Computed values

Q: What does DFT (LDA) give for TiZrN<sub>2</sub>I<sub>2</sub> (space group No. 25) (remark: doubtful: the gap is so narrow that the bands may be inverted)?
A: The harmonic mean of the directional hole effective masses is 0.241 m₀.

Task: estimate the r2SCAN+rVV10 result for a 2D sheet of MoSe<sub>2</sub> (+0.5% biaxial strain in its plane).
Answer: E<sub>vac</sub> − E<sub>CBM</sub> 3.93 eV